formula, system, method, remark, result
"Mg–Hf pair (neutral atoms, isolated)", "lowest electronic state found, relative to the separated-atom limit", scalar-relativistic CCSD(T), not checked against measurements, two-body interaction energy at 0.25 Å separation 8230.5 eV; two-body interaction energy at 0.3 Å separation 5232.9 eV; two-body interaction energy at 0.35 Å separation 3469.9 eV; two-body interaction energy at 0.4 Å separation 2401.3 eV; two-body interaction energy at 0.45 Å separation 1714.9 eV; two-body interaction energy at 0.5 Å separation 1246.6 eV
"P–La pair (neutral atoms, isolated)", "lowest electronic state found, relative to the separated-atom limit", scalar-relativistic PBE0, not checked against measurements, two-body interaction energy at 1.2 Å separation 70.70 eV; two-body interaction energy at 1.3 Å separation 46.54 eV; two-body interaction energy at 1.4 Å separation 29.78 eV; two-body interaction energy at 1.5 Å separation 18.30 eV; two-body interaction energy at 1.6 Å separation 10.53 eV; two-body interaction energy at 1.8 Å separation 1.658 eV